DFT results

At the r2SCAN level, V4Mn3Fe (Pmmm) shows an orbital-resolved DOS at E_F for V 3d (eV⁻¹ per V atom) of 0.66, an orbital-resolved DOS at E_F for Mn 3d (eV⁻¹ per Mn atom) of 0.28 and an orbital-resolved DOS at E_F for Fe 3d (eV⁻¹ per Fe atom) of 0.23.